First-principles data

Formula  System  Method  Result
intermediate in the aqueous cleavage of the Si-Si bond of Si(OH)3-SiH2F (a cluster model of silicon) by F⁻  3 further explicit waters, etchant at 1 mol/L, associative path; at this point: adduct  ωB97M-V/SMD//B3LYP-D4  Si-Si Wiberg bond order (bond to the leaving group) 0.84; intrinsic atomic orbital charge on the central Si 1.55 e; intrinsic atomic orbital charge on the leaving Si 0.77 e; Si-F Wiberg bond order (new bond) 0.41
earliest first-order saddle point in the aqueous HF cleavage of the Si-Si linkage of SiH2(SiH3)-SiH3, a cluster representing silicon  1 further explicit water, etchant at 1 mol/L, associative path; at this point: Si-F forms and H transfer  ωB97M-V/SMD//B3LYP-D4  Si-Si Wiberg bond order (bond to the leaving group) 0.96; intrinsic atomic orbital charge on the central Si 0.44 e; intrinsic atomic orbital charge on the leaving Si 0.37 e; Si-F Wiberg bond order (forming bond) 0.27
the first intermediate in the aqueous cleavage of the Si-Si bond of SiH-Si at a corner of a ten-atom cage cut from silicon and capped with H, as on a (111) face (a cluster model of silicon) by water (helped by H3PO4)  3 further explicit waters, etchant at 1 mol/L, associative path; at this point: adduct  ωB97M-V/SMD//B3LYP-D4  Si-Si Wiberg bond order (bond to the leaving group) 0.39; intrinsic atomic orbital charge on the central Si 0.58 e; intrinsic atomic orbital charge on the leaving Si -0.19 e; Si-O Wiberg bond order (new bond) 0.62
first intermediate in the aqueous oxidation of the Si-Si bond of SiF3-SiH3 (a cluster model of silicon) by H2O2 with F⁻  3 further explicit waters, etchant at 1 mol/L, its parts already together, multistep oxidation; at this point: adduct  ωB97M-V/SMD//B3LYP-D4  Si-Si Wiberg bond order (bond to the leaving group) 0.90; intrinsic atomic orbital charge on the central Si 1.68 e; intrinsic atomic orbital charge on the leaving Si 0.27 e
first intermediate in the aqueous cleavage of the Si-Si bond of Si(OH)3-Si(SiH3)3 (a cluster model of silicon) by water  3 further explicit waters, in pure water, associative path; at this point: adduct  ωB97M-V/SMD//B3LYP-D4  Si-Si Wiberg bond order (bond to the leaving group) 0.84; intrinsic atomic orbital charge on the central Si 1.56 e; intrinsic atomic orbital charge on the leaving Si -0.28 e
the intermediate in the aqueous oxidation of the Si-Si bond of SiF3-Si(OH)3 (a cluster model of silicon) by peracetic acid  3 further explicit waters, etchant at 1 mol/L, multistep oxidation; at this point: adduct  ωB97M-V/SMD//B3LYP-D4  Si-Si Wiberg bond order (bond to the leaving group) 0.77; intrinsic atomic orbital charge on the central Si 1.57 e; intrinsic atomic orbital charge on the leaving Si 1.46 e; Si-O Wiberg bond order (new bond) 0.49
transition state in the aqueous cleavage of the Si-Si bond of Si(SiH3)(OH)2-SiH3 (a cluster model of silicon) by HF  no further explicit waters, etchant at 1 mol/L, direct path with no adduct; at this point: Si-F forms, Si-Si breaks and H transfer  ωB97M-V/SMD//B3LYP-D4  Si-Si Wiberg bond order (bond to the leaving group) 0.38; intrinsic atomic orbital charge on the central Si 1.30 e; intrinsic atomic orbital charge on the leaving Si 0.50 e; Si-F Wiberg bond order (forming bond) 0.13
second intermediate in the aqueous cleavage of the Si-Si bond of SiF3-SiH(SiH3)2 (a cluster model of silicon) by HF  3 further explicit waters, etchant at 1 mol/L, associative path; at this point: with the bond broken and a new group on the center  ωB97M-V/SMD//B3LYP-D4  Si-Si Wiberg bond order (bond to the leaving group) 0.04; intrinsic atomic orbital charge on the central Si 2.20 e; intrinsic atomic orbital charge on the leaving Si -0.39 e
the third transition state in the aqueous cleavage of the Si-Si bond of SiF-Si at a corner of a ten-atom cage cut from silicon and capped with H, as on a (111) face (a cluster model of silicon) by HF2⁻ with NH4⁺  3 further explicit waters, etchant at 1 mol/L, its parts already together, associative path; at this point: 2 H transfers  ωB97M-V/SMD//B3LYP-D4  Si-Si Wiberg bond order (bond to the leaving group) 0.03; intrinsic atomic orbital charge on the central Si 1.15 e; intrinsic atomic orbital charge on the leaving Si -0.06 e
TS1 of aqueous Si-Si oxidation by HO2⁻ in the Si cluster model Si(SiH3)(OH)2-SiH3  2 further explicit waters, etchant at 1 mol/L, multistep oxidation; at this point: Si-O forms  ωB97M-V/SMD//B3LYP-D4  Si-Si Wiberg bond order (bond to the leaving group) 0.90; intrinsic atomic orbital charge on the central Si 1.11 e; intrinsic atomic orbital charge on the leaving Si 0.29 e; Si-O Wiberg bond order (forming bond) 0.20
intermediate in the aqueous oxidation of the Si-Si bond of Si(NH2)3-SiH3 (a cluster model of silicon-rich nitride) by peracetic acid  3 further explicit waters, etchant at 1 mol/L, multistep oxidation; at this point: adduct  ωB97M-V/SMD//B3LYP-D4  Si-Si Wiberg bond order (bond to the leaving group) 0.86; intrinsic atomic orbital charge on the central Si 1.38 e; intrinsic atomic orbital charge on the leaving Si 0.30 e; Si-O Wiberg bond order (new bond) 0.51